CuCrHfS4 in Imma, (110) surface, ending in half a plane of Cu over S, from the bulk band edges by HSE06 hybrid DFT → electron affinity (EA) 4.78 eV
gamma-Cu3Sn, (1 1 1)-oriented surface, terminated by half a plane of Sn, with Cu beneath by r2SCAN meta-GGA → out-of-plane displacement of outer tin atoms (positive away from the slab centre) -0.11 Å
orthorhombic CaAl4S7 in Pmn21, Al antisite on the S site, 4b site (0.24, 0.82, 0.35) by r²SCAN with HSE06 band edges (remark: further charges may be stable) → charge-state transition level (3+/1+) referenced to the VBM 1.92 eV, charge-state transition level (3+/1+) under the CBM 2.60 eV, charge-state transition level (1+/1-) referenced to the VBM 2.81 eV, charge-state transition level (1+/1-) under the CBM 1.71 eV, charge-state transition level (1-/2-) referenced to the VBM 3.98 eV, charge-state transition level (1-/2-) under the CBM 0.53 eV
monoclinic MnP2S6 in C2 by r²SCAN+rVV10 → net magnetic moment of the monolayer 3 μB per formula unit, monolayer thickness excluding van der Waals radii 3.14 Å, layer strain upon isolation from the bulk 0.0 %, centre-to-centre layer separation in the crystal 6.38 Å, shortest interlayer contact distance d_min 3.70 Å
trigonal yttrium oxide sulfide, substitutional Cr impurity at the Y site by r²SCAN with HSE06 band edges → unpaired electron number in the q = +2 state 1, unpaired electron number in the q = +1 state 2, unpaired electron number in the q = 0 state 3, unpaired electron number in the q = -1 state 4, unpaired electron number in the q = -2 state 3
monoclinic Ba2GaGeN in P21/m, interstitial H atom by HSE06 hybrid DFT → charge-state transition level (1+/0) referenced to the VBM 0.38 eV, charge-state transition level (1+/0) under the CBM 0.00 eV
LaV0.75Ti0.25O3 in Pnma, chemically disordered alloy by r²SCAN+U → average V–O bond length 2.04 Å, average Ti–O bond length 1.97 Å
monoclinic Ga7BN8 in Cm, substitutional Tm impurity at the Ga site, 4b site (0.34, 0.24, 0.17) by HSE06 hybrid DFT (remark: further charges may be stable; 4f levels left out) → charge-state transition level (2+/0) referenced to the VBM 0.38 eV, charge-state transition level (2+/0) under the CBM 3.05 eV